DFT results

(11$\bar{2}$0) 180° domain wall in wurtzite ZnO, inversion domain boundary of armchair type, +5% equibiaxial strain ⊥ c; r2SCAN+rVV10 (remark: this method missed its lab check); dilatation normal to the domain wall: 4 pm